crystal  symmetry  theory  result
Au4La2Ge3Sb  P-4m2  DFT (r2SCAN)  germanium 4s occupation number per atom 1.6; occupied Ge 4s band center relative to the Fermi level -8.65 eV; germanium 4p occupation number per atom 3.0; occupied Ge 4p band center relative to the Fermi level -3.43 eV; antimony 5s occupation number per atom 1.7; occupied Sb 5s band center relative to the Fermi level -9.70 eV
NbTaSe3  P2_1/m  DFT (r2SCAN)  tantalum 5d occupation number per atom 4.0; occupied Ta 5d band center relative to the Fermi level -3.14 eV; niobium 4d occupation number per atom 4.2; occupied Nb 4d band center relative to the Fermi level -2.71 eV; selenium 4p occupation number per atom 4.4; occupied Se 4p band center relative to the Fermi level -4.03 eV